According to r²SCAN, diaspore (aluminium oxide hydroxide) has a V$_{zz}$ at the Al nucleus of 0.82 ×10²¹ V/m², an EFG asymmetry parameter η at the Al site of 0.63, an Al NQCC (absolute value) of 2.92 MHz, a highest NQR transition frequency for Al of 0.820 MHz, a V$_{zz}$ at the H nucleus of 2.81 ×10²¹ V/m² and an EFG asymmetry parameter η at the H site of 0.02.